Computed values

crystal & symmetry & system & functional & local spin population from Voronoi analysis [electrons] \\
\hline
diamond cubic Si & Fd-3m & Au on Si's site next to N on Si's site, charge +1, spin 1/2, about C1 symmetry, nucleus: Si with 3 Si at 2.32 to 2.37 Å and 1 Au at 2.42 Å, 4.07 Å from the atom with the most spin & PBEsol on HSE06 geometries & 0.127 \\
4H-SiC & P63mc & P on Si's site next to a vacancy of Si, 4H polytype, charge 0, spin 3/2, on the hexagonal site of Si and the quasi-cubic site of Si, about Cs symmetry, nucleus: C with 3 Si at 1.83 to 1.84 Å, with the most spin & r2SCAN on HSE06 geometries & 0.688 \\